polar orthorhombic ZrO₂ whose cation sites are 6.25% Gd and 3.12% Ge, with 1.56% of the O sites vacant to compensate, stress-free, one quasi-random Zr29Gd2GeO63 cell, uniform polarization reversal with the polar and spacer layers swapping roles; HSE06 on r2SCAN+rVV10 geometries (remark: 4f levels left out); calculated band gap E_g (at the transition state): 5.24 eV
alpha-quartz SiO₂ in P3₂21, As interstitial defect; DD-RSH-CAM; nearest-neighbour As–Si distance, charge state -3: 2.39 Å